Calculated properties

a free-standing (010) film of 6 cation layers cut from polar orthorhombic (Pca21) HfO2, polar axis c, 2×1 cell, bare, doped with 1 Al for Hf and 1 interstitial H per 53 Å² cell, dopants in the outermost cation layer at the face with the higher vacuum level before doping
functional: r²SCAN on r²SCAN+rVV10 geometries
remark: the same calculation in r2SCAN+rVV10 missed its lab check
E_seg (referenced to the film center, negative if favorable): -1.412 eV per Al